Calculated properties

*CH<sub>2</sub>OH → *CHOH + *H over Ir(100) by optB88-vdW//rev-vdW-DF2 (remark: not checked against measurements) → reaction energy E<sub>rxn</sub>, non-interacting separate adsorbates -0.49 eV